Simulation summary

DFT-r2SCAN gives an In atom (bonded to 6 O; 3.59 Å from the defect) at interstitial H (charge -1; as H on metal; nearest metals Ga at 1.7 Å, In at 2.0 Å, Ga at 2.6 Å, In at 3.6 Å and Ga at 3.7 Å) in amorphous In-Ga oxide (In:Ga = 3:1) (remark: such values missed their lab check, which had only other elements; a learned potential made the glass; usually not the lowest form at this charge) a quadrupole coupling C_Q of ¹¹⁵In of -207 MHz and a field-gradient asymmetry η of 0.75. r²SCAN-D4//ωB97X-D3(BJ) predicts that the gas-phase oxidative addition Ir(EtCp)(CO) + SiH4 → IrH(EtCp)(SiH3)(CO) (remark: the same calculation in ωB97M-V missed its lab check on transition metals' reaction enthalpies; strong spin-orbit coupling is left out) has a reaction enthalpy at 298 K of -286.7 kJ/mol. r²SCAN+rVV10 gives a shorted Hf0.5Zr0.5O2-based FeCAP (Pca21 phase, (111) orientation) with Ir(111) electrodes (6 cation planes thick, ordered alloy, fcc Ir strained to fit the film, abrupt single-domain model, polarization counted from cubic fluorite, with 1/2 O removed for each outermost cation at its top interface, polarized toward the top interface) (remark: the same calculation in HSE06 missed its lab check) an electron barrier (interface that the polarization points away from) of 2.07 eV, an electron barrier (interface that the polarization points toward) of 1.97 eV, a hole barrier (interface that the polarization points away from) of 2.50 eV and a hole barrier (interface that the polarization points toward) of 2.61 eV. r²SCAN+rVV10 predicts that a free-standing (100) film of 6 cation layers cut from cubic (fluorite, Fm-3m) CeO2 (at +2% biaxial strain, bare) (remark: the same calculation in HSE06 missed its lab check; the k-mesh can miss a band edge) has an ionisation energy (from the bulk band edge, mean of both faces) of 7.41 eV.